First-principles data

Compound, Symmetry, Functional, Formation energy [eV/atom]
orthorhombic BaSi₂PN₅, P2₁2₁2₁, r²SCAN+rVV10, -1.3
tetragonal BaLa₂Mn₄As₄O₂, I4/mmm, r2SCAN, -1.7
cubic Ba₄Al₆O₁₃, I4̄3m, r2SCAN, -3.3
triclinic CuPt₂SnO₇, P1̄, r²SCAN+U, -1.0